Computed values

3C-SiC (space group F-43m), Pb on C's site, neutral, 1e20 defects/cm³, 300 K, relaxation-time approximation; r2SCAN + T-matrix and Boltzmann transport (remark: this method missed its lab check); ν at 50% cumulative κL 5.8 THz; MFP below which phonons contribute 50% of the lattice thermal conductivity 110 nm